crystal	symmetry	case	theory	remark	result
Y3Lu2AlO9	P31m	-	PBE	doubtful: the cell and its end members may not have kept one structure	energy of mixing from YLuO3 and YAlO3 in the P3m1 structure -62.76 meV/atom
monoclinic LaYNb$_2$O$_8$	C2, No. 5	Ti at the Nb position (site 1 of 2), 1 in every 4 substituted	PBEsol	-	lattice constant a 7.088 Å; lattice constant b 11.16 Å; lattice constant c 5.065 Å; mean distance from the doped site to its 4 nearest neighbours 1.866 Å; change in volume per atom -0.719 %
rhombohedral Ag$_3$Au$_2$CuSn$_6$	R$\bar{3}$, No. 148	-	optB88-vdW	doubtful: it includes the strain energy of another functional's geometry	energy of mixing from Au5CuSn6 and Ag5CuSn6 in the R-3 structure -14.04 meV/atom
rock-salt SnTe	Fm-3m	(001) surface, 15.7 Å film	PBEsol	-	ionization potential 4.1 eV